w-AlN, aluminum-site vacancy complexed with a gallium substitutional on aluminum (V_Al–Ga_Al), charge -1, spin 1, about C1 symmetry, nucleus: N with 2 Al at 1.86 Å and 1 Ga at 1.92 Å, 3.53 Å from the atom with the most spin
functional: r2SCAN on HSE06 geometries
quadrupole coupling eQVzz/h of ¹⁴N: 4.49 MHz
net spin on the atom (in its Voronoi cell): 0.752 electrons

h-BN, boron-on-nitrogen antisite defect complexed with an aluminum substitutional on boron (B_N–Al_B), at the measured lattice, charge -1, spin 1/2, about Cs symmetry, nucleus: N with 3 B at 1.42 to 1.53 Å, 2.62 Å from the atom with the most spin, mean of 2 alike
functional: r2SCAN on HSE06 geometries
quadrupole coupling eQVzz/h of ¹⁴N: -0.78 MHz
net spin on the atom (in its Voronoi cell): 0.025 electrons